First-principles data

rev-vdW-DF2 predicts that 4H(b)-TaSe2 has an average DOS within approximately ±0.4 eV of the Fermi level of 0.564 states/eV per atom.

r2SCAN+rVV10 predicts that a neutral V(Ti) center (site 1 of 2) in trigonal Ti2SnPtS8 (P3m1, #156) (calculated in a cell of 36 atoms) (remark: doubtful: the moment doesn't fit the electron count, so bands are partly filled on this k-mesh) has a M_tot per cell of 2.258 μ_B and a largest local magnetic moment (spin contribution) of 0.272 μ_B.

HSE06+D3(BJ) gives a sheet of Hf2Zr3Se7Te3 (Cm) (1 layer) an ionization energy of 5.3 eV.

PBEsol gives tetragonal HfTa2Mn3 (P4/mmm, #123) a bulk modulus B of 226 GPa.